When an ordered monolayer of the thiol C8H18S (R-SH → RS* + ½ H2, R = octyl) on bare θ-TaN(0001), ending in Ta (grafting density 3.84 molecules/nm², 2 per simulation cell) is calculated with rev-vdW-DF2 (remark: not checked against measurements; the uncoated surface has a lower, rebuilt form), the reaction energy per molecule (from the uncoated surface and the gas, negative if favourable) is -3.51 eV and the reaction energy per area (from the uncoated surface and the gas, negative if favourable) is -13.5 eV/nm².

We ran rev-vdW-DF2 on the bond scission of adsorbed CH₃CH₂CH that gives CH₃CH₂C* and H* on rhodium (100) and found that its C-H distance in the transition state (breaking bond) is 1.45 Å, its magnitude of the transition state's imaginary frequency (rigid slab) is 481 cm-1, its net Bader charge on the adsorbate in the transition state is -0.28 e and its zero-point correction to the forward barrier is -0.08 eV.

We ran PBEsol ΔSCF on r2SCAN+rVV10 geometries on a surface Zn atom (bonded to 3 O, and to F of the adsorbate; 1.4 Å below the adsorbate-free surface's top heavy atom) beside intact adsorbed MoF6 on (0001)-oriented wurtzite-phase ZnO, surface-hydroxylated to 5.6 bridging OH groups/nm² (adsorbed at a surface density of 0.92 × 10¹⁴ per cm²) (remark: its lab check passed, but had no case like this; the slab has an unscreened polarization field; partly dissociated, with a bond stretched by over 18%; the slab's own field lowers the top's lines by roughly 0.2 eV against the substrate's; its calibration, in a metal, may not carry over; a bond of the surface opens) and found that its core-level Zn 2p3/2 binding energy (from the vacuum level of the adsorbate-free surface, calibrated to one measured line) is 1023.95 eV.

We ran optB88-vdW//rev-vdW-DF2 on the reaction hfac* → CF2C(O)CHC(CF3)O* + F* on Al/Cu-terminated η2-CuAl(001) (axes b < c < a) (hfac: hexafluoroacetylacetonate) (remark: the same calculation in rev-vdW-DF2 missed its lab check; the top lies below the separated reactants or products) and found that its activation barrier from the adsorbed reactant is -0.01 eV.

When gaseous MnCp(C2Me2)(CO) (name: (2-butyne)(carbonyl)(cyclopentadienyl)manganese) is calculated with ωB97M-V//ωB97X-D3(BJ) (remark: the singlet is spin-contaminated, so the true gap may differ much; a ground state's spin is unsure), the electronic energy of the singlet relative to the triplet is 0.10 eV.

We ran HSE06 on r2SCAN+rVV10 geometries on vacancy-compensated Si-doped zinc-blende Zn₀.₆₇Mg₀.₃₃O (Si on 2.08% and vacancies on 2.08% of cation sites) (cell and ions relaxed to zero stress, single Zn₃₀Mg₁₆SiO₄₈ SQS cell) (remark: not checked against measurements) and found that its highest filled level relative to the wurtzite phase's (aligned at the anions) is -0.18 eV and its lowest empty level relative to the wurtzite phase's (aligned at the anions) is -0.16 eV.

We ran PBEsol on r2SCAN geometries on Sb dissolved in Mo3 Si1 (Pm3̄n) (rich limits from the elemental reference phases or the onset of spontaneous vacancy formation, neglecting secondary compound phases) (remark: not checked against measurements) and found that its equilibrium activation energy of diffusion as an interstitial, from its most stable site (Mo-rich) is 10.18 eV and its equilibrium activation energy of diffusion as an interstitial, from its most stable site (Si-rich) is 8.70 eV.

When C on Si's site next to interstitial Co in diamond cubic Si (Fd-3m) (net spin 2 μB at charge +1 and 1 μB at charge 0) is calculated with DD-r2SCAN (remark: the pair isn't bound at some charges; such barriers missed their lab check, and real ones can be far lower), the Marcus capture barrier (electron capture at charge +1) is 0.15 eV and the Marcus capture barrier (hole capture at charge 0) is 0.00 eV.

When an H atom (neighbours Ga at 1.63 Å (which has 2 O), Zn at 2.20 Å (4 O); nearest O at 2.55 and 2.65 Å) at an O vacancy with one H 2.9 Å away (charge -1; as H on metal; the missing O was bonded to 3 Ga; the metals nearest to the vacant site are Ga at 1.5 Å, Ga at 1.6 Å, Ga at 2.1 Å, Ga at 3.1 Å and Ga at 3.5 Å) in amorphous Ga-Zn oxide (Ga:Zn = 5:1) is calculated with HSE06 on r2SCAN geometries (remark: such values missed their lab check, which had only other elements; a learned potential made the glass; metals trap two of the electrons), the quadrupole coupling C_Q of ²H is 0.062 MHz and the field-gradient asymmetry η is 0.06.

When the wet-etch step in which H₃PO₄ in water breaks the Sc-O bond of the Sc₂O₃ cluster model Sc(OH)₂(H₂O)-OSc(OH)₂(H₂O) (+3 explicit H₂O, c(etchant) = 1 mol/L, metal first coordinates the entering group, alternative to the most favorable path found) is calculated with r2SCAN-D4/SMD//B3LYP-D4 (remark: this method missed its lab check; a structure keeps a stray imaginary mode; the metal has fewer neighbors than in many solids, so may react far more easily than its film; the metal may hold too few waters; ωB97M-V's barriers on metals are below measured ones; forms with a further bridge, which can be much lower, were left out), the Gibbs energy barrier at 25 °C (largest rise from the reactants or any minimum reached first) is 48.2 kJ/mol.

We ran r2SCAN on an In atom (neighbours O at 2.12, 2.12, 2.15 and 2.23 Å; H at 2.29 Å; nearest metal Ga at 3.10 Å; 2.07 Å from the defect) with the most spin in its sphere at an O vacancy holding one H (charge 0; as H on metal; the missing O was bonded to 2 In and 1 Ga; nearest metals Ga at 2.0 Å, In at 2.1 Å, In at 2.2 Å, In at 3.2 Å and Zn at 3.3 Å) in a-InGaZnO (In:Ga:Zn = 1:2:1) (remark: a learned potential made the glass; it may ionize in a larger cell; this form is never the stable one in HSE06) and found that its net s spin on the atom (in its PAW sphere) is 0.117 electrons, its net p spin on the atom (in its PAW sphere) is 0.053 electrons and its net d spin on the atom (in its PAW sphere) is 0.002 electrons.

We ran RPBE//rev-vdW-DF2 on *CH₃C(CH)NCCHN → *CH₂C(CH)NCCHN + *H on the Co/Si-terminated CoSi₂(110) facet and found that its activation barrier from the adsorbed reactant is 1.25 eV.

When the Tiᵢ defect in ordered Mg₀.₇₅Cd₀.₂₅Te (P4̄3m) (ordered phase of the alloy) is calculated with r2SCAN+rVV10 with HSE06 band edges (remark: a lower state may be missing; a charge may not be stable; a further charge may be stable), the highest stable charge is 3 e.

We ran r2SCAN ΔSCF on r2SCAN+rVV10 geometries on a Si atom (bonded to 2 H and N, and to 2 O of the surface) of intact adsorbed SiH3(NMe2) on hydroxylated (1̄11) face of monoclinic-phase HfO₂ bearing 2.3 terminal and 2.3 bridging OH groups per square nanometer (adsorbed at a surface density of 0.76 × 10¹⁴ per cm²) (remark: its lab check passed, but had no case like this) and found that its core-level Si 2p3/2 binding energy (from the vacuum level of the adsorbate-free surface, calibrated to one measured line) is 106.23 eV.

When Ge on Si's site near the interface of pseudomorphic Si0.75Ge0.25 on Si(001) (2.0 Å into the Si from interface 1, Si coordination 4) is calculated with HSE06 (remark: one site in one model; shallow levels aren't counted), the stable charge across the gap of Si0.75Ge0.25 is 0.00 e.

We ran r2SCAN with HSE06 band edges + a polaron self-interaction correction on Pd on Nb's site in ferroelectric LiNbO3 (R3c) (in the growth that favours it most, with chemical potentials relative to the elements of -0.08 eV for Pd and -7.72 eV for Nb) (remark: not checked against measurements) and found that its formation energy with Fermi level at valence band top (charge 0) is 2.98 eV.

We ran r2SCAN molecular dynamics on the recoil ejection of Zn from the surface of reconstructed a-InGaZnO₄ surface with OH (kick along the outward normal to the Zn atom, which has 4 Zn-O bonds to the surface and lies 1.66 Å below the highest atom, 1.16 nm² cell at 0 K, one trajectory after a recoil of 14.99 eV, the departing fragment being the kicked atoms with any ligands that hung on them, less any that have broken away) (remark: a learned potential made the glass) and found that its force pulling the departing fragment back (at 8.13 fs) is 2.91 eV/Å, its force pulling the departing fragment back (at 16.71 fs) is 3.14 eV/Å, its force pulling the departing fragment back (at 24.19 fs) is 3.57 eV/Å, its force pulling the departing fragment back (at 33.19 fs) is 4.04 eV/Å, its force pulling the departing fragment back (at 43.69 fs) is 4.36 eV/Å and its force pulling the departing fragment back (at 55.69 fs) is 3.77 eV/Å.

We ran r2SCAN on an In atom (bonded to 5 O; to 6 O without the defect; 2.99 Å from the defect) at interstitial H (charge -1; as a hydroxyl; nearest metals In at 2.5 Å, In at 2.6 Å, In at 2.6 Å, In at 2.7 Å and In at 3.0 Å) in amorphous In2O3 (remark: not checked against measurements; a learned potential made the glass; it may ionize in a larger cell; metals trap two of the electrons, and in HSE06 such forms are almost never as stable as charge +1; includes a lasting rearrangement of the glass; without the cell's charged background, about 0.2 eV higher per unit of positive charge; with the core hole its sign may differ) and found that its initial-state In 1s binding-energy shift (relative to its element's mean in the defect-free film) is 0.06 eV and its initial-state In 1s binding-energy shift (relative to the same atom without the defect) is 0.33 eV.

We ran PBE0-D3(BJ)/SMD//B3LYP-D4 on the aqueous cleavage of the Si-Si bond of Si(OH)3-Si(SiH3)3 (a cluster model of silicon) by OH⁻ (3 further explicit waters, etchant at 1 mol/L, associative path) (remark: this method missed its lab check) and found that its Gibbs energy barrier at 25 °C (largest rise from the reactants or any minimum reached first) is 64.1 kJ/mol and its log10 of the Eyring rate per bond in s⁻¹ (25 °C, 1 mol/L of etchant) is 1.6.

When the vapor-phase conversion of YCl₃ and CH₃ into YCl₂ and CH₃Cl by an abstraction mechanism is calculated with CCSD(T)//ωB97X-D3(BJ) (remark: the same calculation in ωB97M-V missed its lab check on transition metals' reaction enthalpies), the reaction enthalpy at 298 K is 169.6 kJ/mol.

When MoOF₄* on Zn-precovered Mo(110), 14.3 Zn nm⁻² (in-plane cell area 1.12 nm²) is calculated with r2SCAN+rVV10//rev-vdW-DF2 (remark: the same calculation in rev-vdW-DF2 missed its lab check on clean surfaces), the adsorption energy (negative if bound) is -1.96 eV.

We ran TASK on interstitial Si near the interface of Si4O5N2 on Si(001) (0.3 Å into amorphous Si₄O₅N₂ from interface 1, bonded to 1 N + 3 Si at charge +2 and to 1 O + 2 Si at charge -2) (remark: one site in one model; one charge is only metastable; includes a wider rearrangement of the stack; a charge may be bound only by the small cell; the same calculation in HSE06 missed its lab check) and found that its transition level above valence band of Si (0/-1) is 2.39 eV.

We ran transition-state theory on PBEsol with r2SCAN+rVV10's prefactor on a Sn monomer on Au(111) (remark: the same calculation in r2SCAN+rVV10 missed its lab check on barriers) and found that its rate per path of hopping in the easiest direction (25 °C) is 1.5e+10 s⁻¹ and its rate per path of hopping in the easiest direction (100 °C) is 3.8e+10 s⁻¹.

We ran r2SCAN on the V_{O}–B_{Si} pair in N2 O1 Si2 (Cmc2₁) (lowest formation energy configuration for each q) (remark: the supercell may bias an open shell's anisotropy; not checked against measurements) and found that its lowest principal value of the elastic dipole (positive if it expands the crystal) (charge 0) is -6.4 eV, its middle principal value of the elastic dipole (positive if it expands the crystal) (charge 0) is -3.6 eV and its highest principal value of the elastic dipole (positive if it expands the crystal) (charge 0) is 0.4 eV.